{"formula": "Ti2MoSb", "sg": "P4/mmm, No. 123", "xc": "DFT (r2SCAN)", "elastic constant (C11) [GPa]": 225, "elastic constant (C12) [GPa]": 129, "elastic constant (C13) [GPa]": 91.4, "elastic constant (C33) [GPa]": 306, "elastic constant (C44) [GPa]": 68.1, "elastic constant (C66) [GPa]": 69.4}
{"formula": "Mn3Se4", "sg": "P-1, No. 2", "xc": "DFT (r2SCAN)", "elastic constant (C44) [GPa]": 30.6, "elastic constant (C55) [GPa]": 20.0, "elastic constant (C66) [GPa]": 27.5, "elastic constant (C14) [GPa]": -3.1, "elastic constant (C15) [GPa]": 12.3, "elastic constant (C16) [GPa]": -12.7}